Computed values

bare tungsten(110), reaction [S]* + AlMe2(OiPr) → Me* + [S]AlMe(OiPr)* (AlMe2(OiPr) = isopropoxodimethylaluminium) at a full inhibitor layer of butanethiol (bound by BuSH → C4H9* + S* + ½ H2; 2.7 per nm²), slab cell with a surface area of 1.48 nm²; r2SCAN+rVV10 (remark: an unconfirmed saddle); Bader charge of the reacting W atom at the transition state: 0.17 e; Bader charge of the reacting S atom at the transition state: -1.19 e; Bader charge of the reacting Al atom at the transition state: 2.41 e; Bader charge of the reacting C atom at the transition state: -0.74 e